Al(C2H5)2Br adsorbed on Al-terminated D023-ZrAl3(110)
functional: RPBE//rev-vdW-DF2
remark: the same calculation in rev-vdW-DF2 missed its lab check; some starts fell apart, so it may be short-lived
binding energy to the surface (negative if bound): -0.53 eV
formation energy taking Al(s), HBr(g), CH4(g) and H2(g) as the reference states: 1.60 eV

C2H6 adsorbed on θ-CuAl2(101) (Al/Cu-terminated)
functional: r2SCAN+rVV10//rev-vdW-DF2
remark: the same calculation in rev-vdW-DF2 missed its lab check
binding energy to the surface (negative if bound): -0.20 eV
formation energy ΔEf with respect to gaseous CH4 and H2: 0.60 eV

acetylacetone (enol) adsorbed on Ge(100)-(2×1), with one SH and one H on each dimer, and every SH on the same side of the row, molecular adsorption, coverage 0.78 nm⁻²
functional: RPBE-D3//r2SCAN+rVV10
remark: not checked against measurements
ΔE_ads (negative means binding): -0.49 eV

GeH4 adsorbed on hydroxylated wurtzite ZnO(0001) with 5.6 bridging OH per nm², molecular adsorption, coverage 0.92 nm⁻²
functional: rev-vdW-DF2//r2SCAN+rVV10
remark: not checked against measurements; the slab has an unscreened polarization field
ΔE_ads (negative means binding): -0.26 eV

Si2H6 adsorbed on Si-terminated NbSi2(10-12) precovered with 9.1 Cl per nm², 1.53 nm² cell
functional: optB88-vdW//rev-vdW-DF2
remark: the same calculation in rev-vdW-DF2 missed its lab check on clean surfaces; the surface itself rearranges; the layer rearranges into a lower form than its reference; an adsorbed state may be short-lived; it may split as it lands; the layer has a lower arrangement that the search missed; the search may have missed a lower arrangement of the layer; may include a further rebuilding of the surface
binding energy to the surface (negative if bound): -0.44 eV

atomic N adsorbed on InP(100)-(2×2), ending in P dimers with one H each, surface coverage 0.72 /nm²
functional: ωB97M-V//r2SCAN+rVV10
remark: not checked against measurements; at best metastable, as a reacted form is lower in r2SCAN+rVV10
ΔE_ads (negative means binding): -3.80 eV
E(adsorbate/surface) − E(surface) − ½E(N2): 1.20 eV

AlH3 on Al-terminated NiAl(100)
functional: optB88-vdW//rev-vdW-DF2
remark: the same calculation in rev-vdW-DF2 missed its lab check
binding energy to the surface (negative if bound): -2.82 eV
formation energy using bulk aluminum and the gas-phase H2 molecule as references: -1.61 eV

Ru(chd)(CO)3 adsorbed on Ru(0001) precovered with 3.8 CO per nm², 1.59 nm² cell, chd: 1,3-cyclohexadiene
functional: optB88-vdW//rev-vdW-DF2
remark: the same calculation in rev-vdW-DF2 missed its lab check on clean surfaces
binding energy to the surface (negative if bound): -3.54 eV
adsorption energy relative to that on the clean surface (positive = destabilized): -0.09 eV

MoF5 on silicon-terminated tetragonal MoSi2(112) with a pre-existing N(CH3)2 coverage of 3.2 per nm², in-plane cell area 1.24 nm²
functional: optB88-vdW//rev-vdW-DF2
remark: the same calculation in rev-vdW-DF2 missed its lab check on clean surfaces; an adsorbed state may be short-lived; it may split as it lands
binding energy to the surface (negative if bound): -2.91 eV
adsorption energy relative to that on the clean surface (positive = destabilized): -0.04 eV

Zn(C2H5)2 adsorbed on Ir(111) already carrying 6.8 Cl adatoms per square nanometre, in-plane cell area 1.03 nm²
functional: rev-vdW-DF2
remark: this method missed its lab check on clean surfaces; an adsorbed state may be short-lived; it may split as it lands
binding energy to the surface (negative if bound): -1.21 eV
adsorption energy relative to that on the clean surface (positive = destabilized): 0.66 eV

SiH2I2 adsorbed on Si-terminated PtSi(011) (axes b < a < c) precovered with 3.8 CH3 per nm², in-plane cell area 1.58 nm²
functional: rev-vdW-DF2
remark: this method missed its lab check on clean surfaces
binding energy to the surface (negative if bound): -0.58 eV

TiBr4 adsorbed on Si-terminated C54-TiSi2(111) precovered with 5.9 I per nm², 1.36 nm² cell
functional: r2SCAN+rVV10//rev-vdW-DF2
remark: the same calculation in rev-vdW-DF2 missed its lab check on clean surfaces; the layer has a lower arrangement that the search missed
binding energy to the surface (negative if bound): -0.50 eV

SiH4 adsorbed on Mo(321) already carrying 10.8 F adatoms per square nanometre, in-plane cell area 1.11 nm²
functional: optB88-vdW//rev-vdW-DF2
remark: the same calculation in rev-vdW-DF2 missed its lab check on clean surfaces; the layer rearranges into a higher form than its reference, and a lower one may exist; an adsorbed state may be short-lived; it may split as it lands
binding energy to the surface (negative if bound): -0.55 eV

RuF5 adsorbed on Ru/Si-terminated CsCl-type RuSi(110) precovered with 16.5 Ru per nm², 0.97 nm² cell
functional: RPBE//rev-vdW-DF2
remark: the same calculation in rev-vdW-DF2 missed its lab check on clean surfaces; the program warned about an electronic state; it may split as it lands
binding energy to the surface (negative if bound): -3.86 eV

CH3CH2CH3 on the Si/Ti-terminated (0001) surface of Ti5Si3
functional: rev-vdW-DF2
remark: this method missed its lab check; the program warned about an electronic state
binding energy to the surface (negative if bound): -0.48 eV
formation energy ΔEf with respect to gaseous CH4 and H2: 0.85 eV

Al(CH3)2Cl on the Al/Ru-terminated (110) surface of RuAl
functional: optB88-vdW//rev-vdW-DF2
remark: the same calculation in rev-vdW-DF2 missed its lab check; some starts fell apart, so it may be short-lived
binding energy to the surface (negative if bound): -1.89 eV
formation energy taking Al(s), CH4(g), HCl(g) and H2(g) as the reference states: -1.96 eV

acetic acid adsorbed on GaN(0001), with three Cl for every four top Ga atoms, molecular adsorption, coverage 0.95 nm⁻²
functional: RPBE-D3//r2SCAN+rVV10
remark: not checked against measurements; the slab has an unscreened polarization field; a bond of the surface opens
ΔE_ads (negative means binding): -0.38 eV

MoCl5 adsorbed on the clean Pd(111) surface, molecular adsorption, coverage 0.95 nm⁻²
functional: r2SCAN+rVV10
remark: this method missed its lab check
ΔE_ads (negative means binding): -4.01 eV

HI adsorbed on Rh(111) precovered with 9.9 CO per nm², 1.01 nm² cell
functional: optB88-vdW//rev-vdW-DF2
remark: the same calculation in rev-vdW-DF2 missed its lab check on clean surfaces; the layer rearranges into a higher form than its reference, and a lower one may exist
binding energy to the surface (negative if bound): -0.44 eV

OH on β-Si3N4(0001) with 6.0 Cl and 6.0 NH per nm², molecular adsorption, coverage 0.67 nm⁻²
functional: r2SCAN+rVV10
remark: not checked against measurements; at best metastable, as a reacted form is lower in r2SCAN+rVV10
ΔE_ads (negative means binding): -0.38 eV

Zr(NMe2)4 adsorbed on hydroxylated monoclinic HfO2(001), with 7.6 bridging OH per nm², molecular adsorption, coverage 0.95 nm⁻²
functional: rev-vdW-DF2//r2SCAN+rVV10
remark: not checked against measurements; at best metastable, as a reacted form is lower in r2SCAN+rVV10
ΔE_ads (negative means binding): -1.80 eV

SiCl4 on Si-terminated Mo3Si(110) with 8.9 C atoms per nm² preadsorbed, in-plane cell area 1.35 nm²
functional: r2SCAN+rVV10//rev-vdW-DF2
remark: the same calculation in rev-vdW-DF2 missed its lab check on clean surfaces; the surface itself rearranges; may include a further rebuilding of the surface
binding energy to the surface (negative if bound): -0.49 eV
adsorption energy relative to that on the clean surface (positive = destabilized): -0.02 eV

ZrCl4 on a Si(100)-(2×1) slab whose dimer atoms each carry one Br, molecular adsorption, coverage 0.85 nm⁻²
functional: ωB97M-V//r2SCAN+rVV10
remark: not checked against measurements
ΔE_ads (negative means binding): -0.43 eV

CO adsorbed on α-cristobalite SiO2(101) with 4.9 NH2 per nm², coverage 0.61 per nm², intact
functional: rev-vdW-DF2//r2SCAN+rVV10
remark: not checked against measurements; the surface is metastable, as it has a lower form; at best metastable, as a reacted form is lower in r2SCAN+rVV10
ΔE_ads (negative means binding): -0.17 eV